Simulation summary

Q: What does hybrid DFT (HSE06) give for ScIn3S6 (R3)?
A: The HSE06-calculated scattering efficiency S of the strongest Raman band above 50 cm⁻¹ is 388.7 10⁻⁹ per cm and steradian, the HSE06 differential Raman cross section per unit volume summed over all non-LO lines above 50 cm⁻¹ is 2025.4 10⁻⁹ per cm and steradian, the integrated intensity of the strongest Raman mode normalized to the total spectral area, calculated with HSE06 is 19 % and the HSE06 maximum zone-center phonon frequency without the non-analytical term correction is 340 cm-1.